Simulation summary

trigonal ordered HfPtSe3.5Te0.5 [P3m1] by HSE → calculated Eg^dir 1.244 eV
rhombohedral PtMnO3 [R-3] by mBEEF → calculated Eg^dir 1.560 eV
tetragonal Pb2MgS2Se [I4/mmm] by r²SCAN → calculated Eg^dir 1.581 eV
tetragonal PtSnO4 [I4_1md] by HSE → calculated Eg^dir 2.710 eV
orthorhombic Mg2CdSTe2 [C222] by MN15-L → calculated Eg^dir 1.344 eV
Cs2NaGaBr6 [Fm-3m] by DD-r²SCANH → calculated Eg^dir 4.116 eV
HfSiO4 [I-4m2] by revTPSS → calculated Eg^dir 4.102 eV
MgS2 [Pa-3] by M08-HX → calculated Eg^dir 6.200 eV
monoclinic In2SSeTe [P2_1/m] by r²SCAN+D3(BJ) → calculated Eg^dir 0.257 eV
monoclinic ordered Mg0.5Cd0.5S0.25Te0.75 [Cm], under biaxial strain of -2.4% in the (001) plane by HSE → calculated Eg^dir 2.008 eV
tetragonal NaScTe2 [P-42_1m], in the ScAgTe2 lattice by LDA → calculated Eg^dir 0.515 eV
rhombohedral NbRbO3 [R3m] by HSE → calculated Eg^dir 4.574 eV
tetragonal ordered Sn0.1Si0.9 [I-4] by GGA-PBEsol → calculated Eg^dir 1.073 eV
triclinic MoLuO4Br [P-1], [001] axis strained uniaxially by -1.6% by HSE → calculated Eg^dir 3.250 eV, total energy per atom referenced to zero strain 1.404 meV atom⁻¹, tension-positive uniaxial stress -1.620 GPa
orthorhombic TlRb2PO4 [Imm2] by evGW@r²SCAN → calculated Eg^dir 6.553 eV
trigonal BeTe [P-3m1] by PBE0 → calculated Eg^dir 4.052 eV [experimental value: BeTe (zinc blende, F-43m): smallest direct gap = 4.1 eV (300 K, optical reflection)]